Task: estimate the r2SCAN with HSE06 band edges result for antisite Na on the K sublattice (Na_{K}) in TaNdNaKO5 (P4/nmm).
Answer: no. of unpaired e⁻ (charge +1) 1 and no. of unpaired e⁻ (charge 0) 0.00